Simulation summary

| Formula | Space group | System | Functional | Remark | Magnetic moment [Bohr magnetons per atom] | expt. |
|---|---|---|---|---|---|---|
| CoPt5 | - | (110) film, about 8 Å thick ({100} on the underlying cubic axes), with Ni for the outermost Co | DFT-LDA | - | 0.33 | - |
| rhombohedral InCrO$_3$ | R-3 | (10-11) slab, 8.6 Å thick film | mBEEF | - | 0.40 | - |
| AgSnMnTe3 | - | (001) film, about 9 Å thick (on the ordered crystal's own axes), with Se for the outermost Te | MS-B86bl | - | 0.67 | - |
| orthorhombic NdBr$_3$ | Cmcm | isolated sheet, N = 2 layers | rVV10 | - | 0.75 | - |
| FeGa$_2$Al$_6$ | - | film with its surfaces parallel to the (10-10) planes, thickness ≈ 12 Å, indices referred to the ordered cell | DFT (PBEsol) | - | 0.06 | - |
| Ba$_2$NiF$_6$ | - | film with its surfaces parallel to the (0001) planes, thickness ≈ 9 Å, indices referred to the ordered cell | hybrid DFT (HSE06) | - | 0.22 | - |
| monoclinic Co$_2$Ge$_3$O$_8$ | C2/m | - | DFT (r2SCAN) | - | 0.46 | - |
| inverse Heusler Fe$_2$CoAl | - | (110) slab, 6.0 Å thick film | DFT (r2SCAN) | - | 1.71 | - |
| Fe2Ga3 | P-3m1 | (0001) surface, 4.9 Å film | hybrid DFT (HSE06) | - | 0.86 | - |
| tetragonal CoPd$_2$Al$_3$ | P4/mmm | (101) slab, 11.1 Å thick film | DFT (PBEsol) | - | 0.00 | - |
| Ni | Fm-3m | - | DFT (r2SCAN) | - | 0.72 | saturation moment per atom = 0.6 μB (fcc) |
| WCo | R-3m | (11-20) surface, 8.0 Å film | DFT (r2SCAN) | - | 0.74 | - |
| Ca2RhF8 | C2/m | (001) surface, 4.2 Å film | HSE12s | - | 0.09 | - |
| YMnSiN | - | film with its surfaces parallel to the (100) planes, ≈7-Å-thick layer with the outermost Mn substituted by Co, indices in the ordered crystal's lattice basis | HISS | - | 0.50 | - |
| Fe2Al | I41/amd | (001) surface, 5.6 Å film | GAM | - | 1.60 | - |
| VAu3 | P4/nmm | (110) surface, 6.6 Å film | DFT (r2SCAN) | doubtful | 0.33 | - |